DFT results

clean Si(111)-2×2 with adatoms, reaction SiH3Cl(g) → SiH2Cl* + H* (dissociative adsorption; SiH2Cl goes to the Si rest atom and H to the Si adatom) at an adatom and the nearest rest atom (bare Si and bare Si), 1.54 nm² cell
functional: transition-state theory on rev-vdW-DF2//r2SCAN+rVV10
remark: r2SCAN+rVV10 missed its lab check on barriers
log10 of the reaction rate per free site (s⁻¹) from the gas phase at 1 Torr and 400 °C: 0.8
log10 of the reaction rate per free site (s⁻¹) from the gas phase at 1 Torr and 600 °C: 1.1
log10 of the reaction rate per free site (s⁻¹) from the gas phase at 1 Torr and 800 °C: 1.3
log10 of the reaction rate per free site (s⁻¹) from the gas phase at 1 Torr and 1000 °C: 1.5
lg(k/s⁻¹) for passage over the barrier from the adsorbed state at 400 °C: 7.7
lg(k/s⁻¹) for passage over the barrier from the adsorbed state at 600 °C: 8.5